An Al atom (bonded to 5 O at 1.86 to 2.02 Å; 2.9 Å from the defect's centre; 4.3 Å into the amorphous Al2O3 from the interface at the C face (000-1) of 4H-SiC) at an O vacancy (charge +2; 5.3 Å into the amorphous Al2O3 from the interface at the C face (000-1) of 4H-SiC) in a stack of Al2O3 film on (0001)-oriented 4H-SiC was studied in PBEsol ΔSCF on HSE06 geometries (remark: atoms' shifts narrowly missed their lab check; one small model of the interface; includes a wider rearrangement of the stack; the frozen core made Al's shifts 12% off in test molecules), where its core-level Al 2p binding-energy shift (relative to the same atom without the defect) equals 1.09 eV, its initial-state part of the Al 2p shift (relative to the same atom without the defect) equals 1.32 eV and its final-state (screening) part of the Al 2p shift (relative to the same atom without the defect) equals -0.23 eV.
Within HSE06 ΔSCF, an Al atom (bonded to 3 O at 1.73 to 1.74 Å and 1 Cl at 2.18 Å; bonded to the added Cl; 3.9 Å into the amorphous Al2O3 from the interface) at an O vacancy with added Cl (charge +1; 2.1 Å into the amorphous Al2O3 from the interface) in a stack of amorphous Al2O3 on an amorphous InGaZnO4 substrate (remark: atoms' shifts narrowly missed their lab check; one small model of the interface; includes a wider rearrangement of the stack; the frozen core made Al's shifts 12% off in test molecules) is found to have a core-level Al 2p binding-energy shift (relative to the same atom without the defect) of 0.78 eV.
An Al atom (bonded to 4 N at 1.87 to 1.93 Å; 2.0 Å from the defect's centre; 3.1 Å into the Al0.25Ga0.75N from the interface at the N face (000-1) of Al0.25Ga0.75N) at interstitial H (charge +1; 5.1 Å into the Al0.25Ga0.75N from the interface at the N face (000-1) of Al0.25Ga0.75N) in a stack of Al0.25Ga0.75N with Si3N4 films on its polar faces was studied in PBEsol ΔSCF on HSE06 geometries (remark: atoms' shifts narrowly missed their lab check; one small model of the interface; the frozen core made Al's shifts 12% off in test molecules), where its core-level Al 2p binding-energy shift (relative to the mean line inside the Al0.25Ga0.75N without the defect) equals 0.54 eV, its initial-state part of the Al 2p shift (relative to the mean line inside the Al0.25Ga0.75N without the defect) equals 0.56 eV and its final-state (screening) part of the Al 2p shift (relative to the mean line inside the Al0.25Ga0.75N without the defect) equals -0.02 eV.
An Al atom (bonded to 1 O at 1.90 Å and 7 Ti at 2.61 to 3.11 Å; 3.2 Å from the defect's centre; in the electrode's outer plane) at Al on Hf's site (2.9 Å into the amorphous HfO2 from the electrode's outer plane) in a stack of HfO2 (amorphous) contacted on both sides by Ti3AlC(001) was studied in PBEsol ΔSCF on r²SCAN geometries (remark: atoms' shifts narrowly missed their lab check; one small model of the interface; includes a wider rearrangement of the stack; the stack's own moments are left out; the frozen core made Al's shifts 12% off in test molecules), where its core-level Al 2p binding-energy shift (relative to the same atom without the defect) equals 0.79 eV, its initial-state part of the Al 2p shift (relative to the same atom without the defect) equals 0.68 eV and its final-state (screening) part of the Al 2p shift (relative to the same atom without the defect) equals 0.11 eV.
Within PBEsol ΔSCF on r²SCAN geometries, the Al_Zr–Ti_Hf center in ordered Hf0.5Zr0.5O2 in Pc, monoclinic (polar orthorhombic phase, Hf and Zr in alternate (001) planes, charge -1, atom: Al with 6 O at 1.91 to 2.10 Å, part of the defect) (remark: such values missed their lab check, which had only other elements) is found to have a core-level Al 2p binding-energy shift (relative to Al on Hf's site at charge -1) of -0.07 eV.